Relaxed structures from a DFT study of O on C's site at the Si core of the Frank partial of vacancy type in SiC (P63mc)

They can include metastable forms and reference structures, such as a clean host or a free molecule. Learned potentials proposed many of the starting structures, and made any amorphous part.

The defect in the perfect supercell (C383OSi384, charge +1, net moment 1 μB), relaxed in r2SCAN:
768
Lattice="15.992 -20.1532 0 15.992 20.1532 0 0 0 12.3107" pbc="T T T"
C 17.767 -15.745 -0.001
C 21.32 -13.232 0.001
C 8.884 -10.701 -0.001
Si 10.661 -10.077 -0.001
Si 21.322 -10.079 -0.001
C 10.662 -8.189 0
C 21.323 -8.19 -0.001
Si 7.11 -7.56 0.002
Si 12.439 -7.558 -0.001
Si 23.099 -7.559 -0.001
C 7.109 -5.664 0.003
C 12.439 -5.664 0
Si 5.335 -5.044 0.004
Si 10.663 -5.04 0.001
Si 15.993 -5.04 -0.001
Si 26.651 -5.039 -0.001
C 5.33 -3.152 0.008
C 10.662 -3.151 0.002
C 15.992 -3.151 -0.001
Si 3.557 -2.535 0.003
Si 8.887 -2.521 0.004
Si 14.216 -2.52 0.001
C 3.515 -0.639 0.023
C 8.883 -0.626 0.004
C 14.215 -0.625 0.001
Si 5.328 -0.003 0.013
Si 10.663 -0.002 0.003
Si 15.992 -0.001 0
C 5.322 1.88 0.003
C 10.66 1.887 0.002
C 15.991 1.888 0
Si 7.107 2.517 0.003
Si 12.438 2.519 0.001
Si 17.768 2.519 -0.001
C 7.104 4.41 0.002
C 12.437 4.414 0.001
C 17.768 4.414 -0.001
Si 5.328 5.033 0
Si 10.661 5.037 0.001
Si 15.991 5.037 0
C 10.661 6.926 0.001
C 15.991 6.927 0.001
C 21.322 6.926 -0.001
Si 8.884 7.557 0
Si 14.215 7.557 0.001
Si 19.545 7.556 0
C 8.885 9.451 0
C 14.215 9.454 0.001
C 19.546 9.453 0.002
Si 10.661 10.075 0
Si 15.992 10.075 0.002
Si 21.323 10.074 0.001
C 10.662 11.965 0
C 15.993 11.968 0.004
C 21.323 11.964 0.002
Si 12.437 12.595 0.001
Si 17.769 12.594 0.004
C 12.439 14.492 0.001
C 17.771 14.497 0.008
Si 15.999 15.123 0.016
C 16.011 17.059 0.036
Si 14.207 17.643 0.001
Si 15.097 -17.633 1.524
C 15.103 -15.744 1.534
Si 13.323 -15.114 1.532
Si 18.654 -15.116 1.536
C 13.327 -13.228 1.534
C 18.656 -13.231 1.537
Si 11.548 -12.596 1.535
Si 16.879 -12.596 1.534
C 11.55 -10.702 1.537
C 16.88 -10.703 1.536
C 22.211 -10.704 1.538
Si 7.997 -10.079 1.539
Si 13.327 -10.078 1.537
Si 18.657 -10.078 1.537
C 7.997 -8.19 1.54
C 13.327 -8.19 1.538
C 18.657 -8.191 1.537
C 23.988 -8.19 1.538
Si 9.775 -7.559 1.539
Si 15.104 -7.558 1.537
Si 20.434 -7.559 1.538
Si 25.764 -7.559 1.539
C 9.774 -5.664 1.54
C 15.104 -5.664 1.538
C 20.434 -5.664 1.537
C 25.765 -5.663 1.538
Si 8 -5.042 1.542
Si 13.328 -5.04 1.539
Si 18.657 -5.04 1.538
Si 23.986 -5.04 1.537
C 7.998 -3.152 1.543
C 13.327 -3.151 1.54
C 18.657 -3.151 1.537
C 23.988 -3.151 1.536
C 29.32 -3.149 1.537
Si 6.225 -2.524 1.546
Si 11.552 -2.52 1.541
Si 16.881 -2.52 1.538
Si 22.21 -2.52 1.536
Si 27.537 -2.519 1.536
C 6.218 -0.628 1.547
C 11.55 -0.625 1.541
C 16.88 -0.625 1.538
C 22.211 -0.625 1.536
C 27.545 -0.624 1.533
Si 8.001 -0.002 1.543
Si 13.328 -0.001 1.54
Si 18.657 -0.001 1.537
Si 23.985 -0.001 1.535
Si 29.314 0.007 1.524
C 2.636 1.848 1.543
C 7.994 1.885 1.541
C 13.326 1.888 1.54
C 18.656 1.888 1.537
C 23.987 1.888 1.534
C 29.32 1.887 1.528
Si 4.441 2.506 1.542
Si 9.774 2.519 1.54
Si 15.103 2.519 1.539
Si 20.433 2.519 1.536
Si 25.761 2.52 1.532
C 4.433 4.399 1.539
C 9.771 4.413 1.54
C 15.103 4.414 1.539
C 20.433 4.414 1.537
C 25.764 4.414 1.533
Si 7.996 5.037 1.539
Si 13.326 5.037 1.539
Si 18.656 5.037 1.538
Si 23.985 5.038 1.535
C 7.995 6.924 1.539
C 13.326 6.927 1.539
C 18.657 6.927 1.539
C 23.987 6.926 1.537
Si 6.219 7.555 1.538
Si 11.55 7.557 1.539
Si 16.88 7.557 1.54
Si 22.21 7.556 1.538
C 11.55 9.453 1.539
C 16.88 9.453 1.541
C 22.211 9.451 1.54
Si 7.996 10.075 1.538
Si 13.327 10.075 1.54
Si 18.658 10.073 1.541
C 13.328 11.967 1.54
C 18.658 11.966 1.542
Si 15.104 12.594 1.542
Si 20.438 12.59 1.542
C 15.106 14.497 1.546
C 20.439 14.489 1.545
Si 13.323 15.111 1.54
Si 18.666 15.096 1.548
C 2.68 -3.152 1.556
Si 2.743 -0.012 1.588
Si 16.914 17.557 1.596
O 1.097 -0.798 1.89
C 16.01 -18.304 3.049
C 30.244 -0.638 3.046
Si 17.773 -17.637 3.085
C 17.767 -15.75 3.075
Si 15.992 -15.115 3.07
C 10.661 -13.228 3.074
C 15.992 -13.231 3.073
C 21.321 -13.232 3.075
Si 14.215 -12.596 3.073
Si 19.546 -12.597 3.075
C 8.885 -10.702 3.077
C 14.216 -10.703 3.075
C 19.546 -10.704 3.075
Si 10.662 -10.079 3.076
Si 15.992 -10.078 3.075
Si 21.322 -10.079 3.076
C 10.662 -8.19 3.078
C 15.992 -8.19 3.076
C 21.323 -8.19 3.076
Si 7.111 -7.561 3.08
Si 12.439 -7.558 3.077
Si 17.769 -7.558 3.076
Si 23.099 -7.559 3.077
C 7.111 -5.666 3.081
C 12.439 -5.664 3.078
C 17.769 -5.664 3.076
C 23.1 -5.664 3.076
Si 5.338 -5.046 3.086
Si 10.664 -5.041 3.079
Si 15.993 -5.04 3.077
Si 21.322 -5.04 3.076
Si 26.651 -5.041 3.077
C 5.34 -3.156 3.088
C 10.663 -3.152 3.08
C 15.992 -3.151 3.077
C 21.323 -3.151 3.075
C 26.654 -3.151 3.075
Si 3.575 -2.531 3.103
Si 8.889 -2.521 3.082
Si 14.216 -2.52 3.078
Si 19.545 -2.52 3.076
Si 24.874 -2.52 3.075
C 3.58 -0.632 3.109
C 8.885 -0.626 3.082
C 14.215 -0.625 3.079
C 19.545 -0.625 3.076
C 24.878 -0.625 3.073
Si 5.357 -0.001 3.096
Si 10.664 -0.001 3.08
Si 15.992 -0.001 3.077
Si 21.321 -0.001 3.075
Si 26.651 0 3.07
C 5.33 1.883 3.082
C 10.661 1.887 3.079
C 15.991 1.888 3.077
C 21.322 1.888 3.075
C 26.653 1.887 3.07
Si 7.111 2.52 3.08
Si 12.439 2.519 3.078
Si 17.768 2.519 3.076
Si 23.097 2.519 3.073
Si 28.426 2.52 3.067
C 7.106 4.412 3.078
C 12.437 4.414 3.078
C 17.768 4.414 3.077
C 23.098 4.413 3.074
C 28.429 4.411 3.07
Si 5.329 5.034 3.078
Si 10.661 5.037 3.078
Si 15.991 5.037 3.078
Si 21.321 5.037 3.075
Si 26.65 5.038 3.072
C 10.661 6.926 3.078
C 15.991 6.927 3.078
C 21.322 6.926 3.077
Si 8.884 7.556 3.078
Si 14.215 7.557 3.078
Si 19.545 7.556 3.078
Si 24.875 7.557 3.075
C 8.884 9.451 3.077
C 14.215 9.453 3.079
C 19.546 9.452 3.079
Si 10.661 10.075 3.078
Si 15.992 10.074 3.08
Si 21.323 10.073 3.079
C 10.662 11.964 3.078
C 15.992 11.966 3.081
C 21.324 11.963 3.081
Si 12.437 12.594 3.079
Si 17.771 12.589 3.083
C 12.439 14.491 3.079
C 17.772 14.488 3.086
Si 15.993 15.097 3.09
C 15.997 17.002 3.098
Si 14.212 17.619 3.076
Si 15.994 20.143 3.158
Si 15.104 -17.645 4.608
C 15.107 -15.752 4.603
Si 13.326 -15.118 4.607
Si 18.658 -15.117 4.616
C 13.328 -13.231 4.611
C 18.656 -13.231 4.613
Si 11.549 -12.597 4.613
Si 16.88 -12.596 4.612
C 11.551 -10.703 4.615
C 16.881 -10.703 4.613
C 22.211 -10.704 4.615
Si 7.997 -10.079 4.617
Si 13.327 -10.078 4.614
Si 18.657 -10.078 4.614
C 7.997 -8.19 4.618
C 13.327 -8.19 4.615
C 18.658 -8.19 4.615
C 23.988 -8.19 4.616
Si 9.775 -7.56 4.617
Si 15.104 -7.558 4.615
Si 20.434 -7.559 4.615
Si 25.764 -7.559 4.616
C 9.775 -5.665 4.618
C 15.104 -5.664 4.616
C 20.434 -5.664 4.615
C 25.765 -5.664 4.616
Si 8.001 -5.043 4.621
Si 13.328 -5.04 4.617
Si 18.657 -5.04 4.615
Si 23.987 -5.04 4.615
C 2.671 -3.153 4.63
C 8.001 -3.153 4.622
C 13.328 -3.151 4.617
C 18.657 -3.151 4.615
C 23.988 -3.151 4.613
C 29.322 -3.151 4.615
Si 6.23 -2.523 4.628
Si 11.552 -2.52 4.619
Si 16.881 -2.52 4.616
Si 22.21 -2.52 4.614
Si 27.541 -2.522 4.612
C 0.901 -0.631 4.644
C 6.23 -0.628 4.631
C 11.55 -0.625 4.619
C 16.88 -0.625 4.616
C 22.211 -0.625 4.613
C 27.553 -0.627 4.603
Si 2.682 0.001 4.644
Si 8.006 -0.001 4.624
Si 13.328 -0.001 4.618
Si 18.656 -0.001 4.615
Si 23.986 -0.001 4.611
Si 29.326 -0.002 4.608
C 2.668 1.884 4.621
C 7.996 1.887 4.619
C 13.326 1.888 4.617
C 18.656 1.888 4.615
C 23.987 1.888 4.611
C 29.323 1.882 4.602
Si 4.447 2.52 4.623
Si 9.775 2.519 4.618
Si 15.103 2.519 4.617
Si 20.432 2.519 4.614
Si 25.761 2.52 4.609
C 4.441 4.41 4.618
C 9.772 4.413 4.617
C 15.103 4.414 4.617
C 20.433 4.414 4.614
C 25.764 4.413 4.61
Si 7.997 5.037 4.617
Si 13.326 5.037 4.617
Si 18.656 5.037 4.615
Si 23.985 5.037 4.612
C 7.995 6.925 4.616
C 13.326 6.926 4.617
C 18.657 6.926 4.617
C 23.988 6.926 4.614
Si 6.219 7.555 4.615
Si 11.549 7.557 4.617
Si 16.88 7.556 4.617
Si 22.21 7.556 4.616
C 11.549 9.452 4.617
C 16.88 9.453 4.619
C 22.211 9.451 4.617
Si 7.996 10.074 4.616
Si 13.326 10.074 4.618
Si 18.658 10.073 4.619
C 13.327 11.965 4.618
C 18.658 11.964 4.621
Si 15.103 12.591 4.622
Si 20.437 12.591 4.62
C 15.104 14.489 4.625
C 20.437 14.488 4.622
Si 13.325 15.11 4.619
Si 18.663 15.106 4.627
Si 16.89 17.623 4.645
C 15.993 -18.267 6.146
Si 15.992 -15.116 6.147
C 15.991 -13.23 6.148
C 24.879 -0.625 6.147
C 30.21 -0.626 6.146
Si 26.653 -0.001 6.145
C 26.653 1.887 6.145
Si 23.096 2.519 6.15
Si 28.427 2.519 6.144
C 28.43 4.412 6.145
Si 26.651 5.038 6.148
Si 17.77 -17.632 6.158
C 17.769 -15.742 6.153
C 10.661 -13.228 6.151
C 21.322 -13.229 6.154
Si 14.214 -12.596 6.15
Si 19.546 -12.596 6.153
C 8.885 -10.702 6.155
C 14.215 -10.702 6.152
C 19.546 -10.703 6.153
Si 10.662 -10.078 6.154
Si 15.992 -10.077 6.152
Si 21.323 -10.079 6.154
C 10.662 -8.19 6.155
C 15.992 -8.19 6.153
C 21.323 -8.19 6.154
Si 7.11 -7.56 6.157
Si 12.439 -7.558 6.154
Si 17.769 -7.558 6.154
Si 23.099 -7.559 6.154
C 7.11 -5.665 6.159
C 12.44 -5.664 6.155
C 17.769 -5.664 6.154
C 23.1 -5.664 6.154
Si 5.335 -5.043 6.162
Si 10.664 -5.04 6.157
Si 15.993 -5.04 6.154
Si 21.322 -5.04 6.154
Si 26.652 -5.041 6.154
C 5.335 -3.153 6.164
C 10.664 -3.152 6.158
C 15.992 -3.151 6.155
C 21.323 -3.152 6.153
C 26.655 -3.151 6.151
Si 3.563 -2.523 6.17
Si 8.89 -2.521 6.161
Si 14.216 -2.52 6.156
Si 19.545 -2.52 6.154
Si 24.875 -2.52 6.151
C 3.562 -0.628 6.171
C 8.888 -0.626 6.162
C 14.215 -0.625 6.157
C 19.545 -0.625 6.153
Si -0.001 0.001 6.168
Si 5.34 -0.001 6.167
Si 10.665 -0.001 6.159
Si 15.992 -0.001 6.155
Si 21.32 -0.001 6.152
C 5.332 1.886 6.16
C 10.661 1.887 6.157
C 15.991 1.888 6.155
C 21.321 1.888 6.152
Si 7.111 2.519 6.159
Si 12.439 2.519 6.156
Si 17.768 2.519 6.154
C 7.107 4.413 6.156
C 12.438 4.414 6.156
C 17.768 4.414 6.154
C 23.098 4.414 6.151
Si 5.332 5.038 6.156
Si 10.662 5.037 6.156
Si 15.991 5.037 6.155
Si 21.321 5.037 6.153
C 10.661 6.926 6.156
C 15.991 6.927 6.156
C 21.322 6.926 6.154
Si 8.884 7.557 6.155
Si 14.214 7.556 6.156
Si 19.545 7.556 6.156
Si 24.875 7.557 6.153
C 8.884 9.451 6.155
C 14.215 9.453 6.157
C 19.546 9.452 6.157
Si 10.661 10.075 6.156
Si 15.991 10.074 6.158
Si 21.323 10.073 6.157
C 10.661 11.964 6.155
C 15.992 11.965 6.16
C 21.324 11.963 6.159
Si 12.437 12.594 6.157
Si 17.77 12.591 6.16
C 12.439 14.49 6.157
C 17.77 14.489 6.162
Si 15.993 15.107 6.165
C 15.993 16.998 6.168
Si 14.215 17.631 6.157
Si 15.097 -17.626 7.68
C 15.101 -15.736 7.683
Si 13.323 -15.112 7.685
Si 18.658 -15.113 7.693
C 13.325 -13.226 7.689
C 18.657 -13.228 7.691
Si 11.548 -12.595 7.69
Si 16.88 -12.593 7.688
C 11.55 -10.701 7.692
C 16.881 -10.701 7.69
C 22.211 -10.703 7.693
Si 7.996 -10.079 7.694
Si 13.326 -10.077 7.691
Si 18.657 -10.077 7.692
C 7.997 -8.19 7.696
C 13.327 -8.189 7.693
C 18.658 -8.19 7.692
C 23.988 -8.19 7.694
Si 9.774 -7.559 7.694
Si 15.104 -7.558 7.693
Si 20.434 -7.559 7.693
Si 25.764 -7.559 7.694
C 9.774 -5.664 7.696
C 15.104 -5.664 7.693
C 20.435 -5.664 7.693
C 25.766 -5.663 7.693
Si 7.999 -5.041 7.697
Si 13.328 -5.04 7.694
Si 18.657 -5.04 7.693
Si 23.987 -5.04 7.692
C 2.666 -3.151 7.703
C 7.998 -3.152 7.699
C 13.328 -3.151 7.695
C 18.658 -3.151 7.693
C 23.989 -3.151 7.69
C 29.319 -3.151 7.694
Si 6.225 -2.522 7.702
Si 11.552 -2.52 7.697
Si 16.881 -2.52 7.694
Si 22.21 -2.52 7.691
Si 27.539 -2.52 7.691
C 0.891 -0.625 7.688
C 6.221 -0.627 7.705
C 11.55 -0.625 7.698
C 16.88 -0.625 7.694
C 22.21 -0.625 7.689
C 27.539 -0.625 7.685
Si 2.667 0.001 7.704
Si 8 -0.001 7.7
Si 13.328 -0.001 7.696
Si 18.657 -0.001 7.693
Si 23.984 -0.001 7.686
Si 29.31 0.001 7.682
C 2.665 1.887 7.696
C 7.996 1.887 7.698
C 13.326 1.888 7.695
C 18.656 1.888 7.693
C 23.986 1.888 7.687
C 29.316 1.889 7.682
Si 4.444 2.52 7.697
Si 9.774 2.519 7.697
Si 15.103 2.519 7.694
Si 20.433 2.519 7.691
Si 25.76 2.52 7.684
C 4.441 4.412 7.694
C 9.772 4.413 7.695
C 15.103 4.414 7.694
C 20.433 4.414 7.692
C 25.763 4.414 7.686
Si 7.997 5.038 7.695
Si 13.326 5.037 7.695
Si 18.656 5.037 7.693
Si 23.985 5.038 7.689
C 7.995 6.925 7.695
C 13.326 6.927 7.695
C 18.657 6.927 7.695
C 23.987 6.926 7.691
Si 6.219 7.557 7.694
Si 11.549 7.557 7.695
Si 16.88 7.557 7.695
Si 22.21 7.556 7.693
C 11.549 9.452 7.695
C 16.88 9.454 7.697
C 22.211 9.452 7.695
Si 7.996 10.075 7.694
Si 13.326 10.075 7.695
Si 18.657 10.074 7.697
C 13.327 11.965 7.696
C 18.658 11.964 7.698
Si 15.103 12.594 7.699
Si 20.436 12.593 7.697
C 15.104 14.491 7.702
C 20.435 14.489 7.699
Si 13.326 15.112 7.696
Si 18.66 15.111 7.701
Si 16.883 17.633 7.704
C 15.987 -18.257 9.217
Si 17.764 -17.628 9.228
C 17.766 -15.738 9.231
Si 15.989 -15.105 9.221
C 10.659 -13.226 9.229
C 15.992 -13.222 9.225
C 21.321 -13.229 9.232
Si 14.213 -12.592 9.227
Si 19.545 -12.596 9.231
C 8.884 -10.701 9.232
C 14.215 -10.7 9.23
C 19.545 -10.703 9.231
Si 10.661 -10.077 9.231
Si 15.992 -10.077 9.23
Si 21.322 -10.078 9.232
C 10.662 -8.189 9.233
C 15.993 -8.189 9.231
C 21.323 -8.19 9.232
Si 7.109 -7.56 9.235
Si 12.439 -7.558 9.232
Si 17.769 -7.558 9.232
Si 23.099 -7.559 9.232
C 7.108 -5.664 9.236
C 12.439 -5.663 9.233
C 17.77 -5.664 9.232
C 23.1 -5.664 9.231
Si 5.334 -5.042 9.237
Si 10.663 -5.04 9.234
Si 15.993 -5.04 9.232
Si 21.322 -5.04 9.231
Si 26.652 -5.04 9.232
C 5.331 -3.152 9.24
C 10.662 -3.151 9.236
C 15.992 -3.151 9.233
C 21.323 -3.151 9.23
C 26.654 -3.151 9.23
Si 3.558 -2.521 9.239
Si 8.887 -2.521 9.238
Si 14.216 -2.52 9.234
Si 19.545 -2.52 9.231
Si 24.874 -2.52 9.229
C 3.553 -0.625 9.245
C 8.882 -0.626 9.241
C 14.215 -0.625 9.234
C 19.546 -0.625 9.231
C 24.87 -0.625 9.225
C 30.201 -0.622 9.219
Si 5.332 -0.001 9.239
Si 10.662 -0.001 9.237
Si 15.992 -0.001 9.233
Si 21.321 -0.001 9.229
Si 26.64 0.001 9.22
Si 31.972 0.01 9.206
C 5.329 1.886 9.237
C 10.66 1.887 9.236
C 15.991 1.888 9.233
C 21.322 1.888 9.23
C 26.647 1.889 9.222
Si 7.108 2.519 9.236
Si 12.438 2.519 9.234
Si 17.768 2.519 9.232
Si 23.097 2.519 9.228
Si 28.419 2.526 9.218
C 7.106 4.412 9.234
C 12.437 4.414 9.234
C 17.768 4.414 9.232
C 23.099 4.414 9.229
C 28.425 4.418 9.222
Si 5.331 5.038 9.233
Si 10.661 5.037 9.234
Si 15.991 5.037 9.233
Si 21.321 5.037 9.231
Si 26.648 5.04 9.226
C 10.661 6.926 9.234
C 15.991 6.927 9.234
C 21.322 6.926 9.232
Si 8.884 7.557 9.233
Si 14.215 7.557 9.234
Si 19.545 7.556 9.233
Si 24.874 7.558 9.23
C 8.884 9.451 9.233
C 14.215 9.454 9.235
C 19.546 9.453 9.235
Si 10.661 10.075 9.233
Si 15.991 10.076 9.236
Si 21.323 10.074 9.234
C 10.662 11.965 9.233
C 15.992 11.969 9.239
C 21.323 11.964 9.236
Si 12.438 12.595 9.235
Si 17.769 12.594 9.237
C 12.44 14.492 9.236
C 17.769 14.491 9.239
Si 15.994 15.115 9.239
C 15.992 17.005 9.244
Si 14.213 17.635 9.231
Si 15.083 -17.604 10.737
C 0.89 -0.621 10.729
Si 29.289 0.01 10.741
C 15.094 -15.719 10.753
Si 13.318 -15.105 10.761
Si 18.656 -15.115 10.769
C 13.322 -13.221 10.766
C 18.656 -13.229 10.77
Si 11.546 -12.592 10.768
Si 16.879 -12.594 10.767
C 11.549 -10.699 10.77
C 16.88 -10.702 10.769
C 22.21 -10.704 10.771
Si 7.996 -10.078 10.772
Si 13.326 -10.077 10.769
Si 18.657 -10.078 10.77
C 7.997 -8.189 10.773
C 13.327 -8.189 10.771
C 18.658 -8.19 10.77
C 23.988 -8.19 10.771
Si 9.774 -7.559 10.772
Si 15.104 -7.558 10.77
Si 20.434 -7.559 10.771
Si 25.764 -7.558 10.772
C 9.774 -5.663 10.773
C 15.104 -5.664 10.771
C 20.435 -5.664 10.77
C 25.765 -5.663 10.771
Si 7.999 -5.041 10.774
Si 13.328 -5.04 10.772
Si 18.657 -5.04 10.771
Si 23.987 -5.04 10.77
C 7.995 -3.151 10.777
C 13.327 -3.151 10.773
C 18.658 -3.151 10.77
C 23.988 -3.151 10.769
C 2.664 -3.149 10.779
C 29.323 -3.147 10.774
Si 6.221 -2.523 10.777
Si 11.552 -2.52 10.774
Si 16.881 -2.52 10.771
Si 22.21 -2.52 10.769
Si 27.537 -2.517 10.768
C 6.208 -0.628 10.784
C 11.55 -0.625 10.775
C 16.881 -0.625 10.771
C 22.21 -0.625 10.769
C 27.524 -0.623 10.756
Si 2.659 0.006 10.772
Si 7.994 -0.002 10.779
Si 13.328 -0.001 10.773
Si 18.657 -0.001 10.77
Si 23.985 -0.001 10.767
C 2.66 1.887 10.773
C 7.992 1.886 10.775
C 13.326 1.888 10.773
C 18.657 1.888 10.77
C 23.986 1.888 10.767
C 29.308 1.897 10.755
Si 4.441 2.519 10.771
Si 9.773 2.518 10.774
Si 15.103 2.519 10.772
Si 20.433 2.519 10.769
Si 25.76 2.52 10.764
C 4.439 4.41 10.771
C 9.771 4.413 10.773
C 15.103 4.414 10.772
C 20.433 4.414 10.77
C 25.764 4.414 10.766
Si 7.995 5.037 10.773
Si 13.326 5.037 10.773
Si 18.656 5.037 10.771
Si 23.985 5.038 10.768
C 7.995 6.924 10.773
C 13.326 6.927 10.773
C 18.657 6.927 10.772
C 23.987 6.926 10.769
Si 6.219 7.555 10.772
Si 11.55 7.557 10.773
Si 16.88 7.557 10.773
Si 22.21 7.557 10.771
C 11.551 9.453 10.772
C 16.88 9.454 10.774
C 22.211 9.452 10.773
Si 7.996 10.075 10.772
Si 13.327 10.077 10.773
Si 18.657 10.075 10.774
C 13.329 11.969 10.774
C 18.657 11.967 10.776
Si 15.105 12.6 10.779
Si 20.436 12.593 10.775
C 15.109 14.507 10.785
C 20.435 14.491 10.777
Si 13.325 15.116 10.775
Si 18.66 15.111 10.775
Si 16.885 17.642 10.773
Si 31.852 0.109 12.092
C 15.972 -18.209 12.274
Si 17.761 -17.634 12.302
Si 15.987 -15.115 12.301
C 10.66 -13.226 12.307
C 15.991 -13.229 12.306
Si 14.213 -12.594 12.306
Si 19.545 -12.597 12.309
C 14.215 -10.702 12.308
C 19.545 -10.704 12.309
Si 15.992 -10.077 12.308
C 15.992 -8.19 12.309
Si 17.769 -7.558 12.309
C 17.769 -5.664 12.309
C 23.1 -5.664 12.309
Si 21.322 -5.04 12.309
C 21.323 -3.151 12.308
C 26.654 -3.149 12.308
Si 19.545 -2.52 12.309
Si 24.874 -2.519 12.308
C 19.545 -0.625 12.309
C 24.875 -0.625 12.307
C 30.161 -0.621 12.283
Si 21.321 -0.001 12.308
Si 26.648 0.001 12.302
C 21.322 1.888 12.308
C 26.651 1.888 12.304
Si 23.097 2.519 12.306
Si 28.423 2.525 12.298
C 23.099 4.414 12.307
C 28.429 4.416 12.303
Si 21.321 5.037 12.308
Si 26.65 5.04 12.305
Si 24.875 7.557 12.308
